Computed values

Task: estimate the GGA-PBEsol result for the orthorhombic TaNbAsP(0 1 0) surface (No. 44) (8.5 Å thin film).
Answer: specific surface energy 2.83 J/m^2

Task: estimate the r²SCAN result for a neutral Tl interstitial in tetragonal PtTl2 (No. 140) (24-atom host supercell, Tl-rich regime) (remark: doubtful).
Answer: energy of formation 2.30 eV

Task: estimate the r²SCAN result for SnGe4CSi14 (P1).
Answer: harmonic mean of the directional hole effective masses 0.223 mₑ and ΔE_mix vs. P1 Ge2CSi7 and P1 SnGe2Si7 6.261 meV atom⁻¹

Q: What does r²SCAN+rVV10 give for the (11-20) surface of In3GaN3As (P3m1) (7.1 Å film)?
A: The E_vac − E_CBM is 4.58 eV.

Q: What does DFT-LDA give for trigonal Cu7Au2Zn3 (No. 150)?
A: The V/N is 12.4 Å3/atom.

Task: estimate the GGA-PBEsol result for a neutral Ti antisite on the Mo site (next to 6 Si) in monoclinic ZrTi3Mo4Si8 (No. 5) (32 atoms per supercell).
Answer: average nearest-neighbor outward relaxation at the defect site 0.051 angstrom and largest host-atom relaxation distance 0.081 angstrom

Measurements on GaP0.5As0.5 (alloy, F-43m) find a band gap of 2.05 eV.
Task: estimate the GGA-PBE result for monoclinic Ga2PAs (No. 8).
Answer: calculated band gap Eg 0.69 eV

Task: estimate the GGA-PBE result for the (111) surface of In (Fm-3m) (8.3 Å film) (remark: doubtful).
Answer: DOS within ~0.2 eV of EF 0.602 states/eV per atom

Task: estimate the r²SCAN result for the (11-20) surface of RbSrCO3F (P-6m2) (7.9 Å film).
Answer: calculated band gap Eg 4.18 eV

Q: What does PBE+D3 give for a 2D sheet of monoclinic SnGeSe4 (No. 12) (2-layer)?
A: The calculated band gap Eg is 0.20 eV.

Task: estimate the PET-OMat-S (machine-learned potential) result for Pd incorporated on the Cu sublattice in orthorhombic AgCuAl6 (No. 47) (1 in every 4 substituted).
Answer: substitution energy E_sub -1.29 eV

Task: estimate the rev-vdW-DF2 result for a 2D sheet of orthorhombic tin monoselenide (No. 62) (layer number N = 1) (remark: doubtful).
Answer: electron effective mass 0.12 mₑ